DFT results

Sn3WO6 [C2/c]; HSEsol; formation energy -1.6 eV per atom
Cu2B2SeS3 [C2, no. 5]; r²SCAN+rVV10; formation energy -0.4 eV per atom
K2Au3Pb [Pmma, no. 51]; r2SCAN; formation energy -0.3 eV per atom
Ag2Te3S [Cc, no. 9]; HSE06; formation energy -0.1 eV per atom
HgSO4 [Pmn21]; r2SCAN; formation energy -1.1 eV per atom; vs experimental value: formation enthalpy = -704.2 kJ/mol (orthorhombic, 298 K)
Fe3Pd8 [I4/mmm, no. 139]; r2SCAN; formation energy -0.1 eV per atom
Ca3Si2As4 [P21/c, no. 14]; HSE06; formation energy -0.9 eV per atom
Y2Sc2Ge2O [I4/mmm, no. 139], no spin; r2SCAN; formation energy -1.6 eV per atom
YAlC [Cmcm, no. 63]; r²SCAN+D4; formation energy -0.5 eV per atom
yttrium diselenide [Immm, no. 71]; r²SCAN+rVV10; formation energy -1.8 eV per atom
barium hexaselenohypodiphosphate [P21/c, no. 14]; r2SCAN; formation energy -1.2 eV per atom
Ba24MnVW6O48 [Fm-3m, no. 225], no spin; HSE06; formation energy -2.5 eV per atom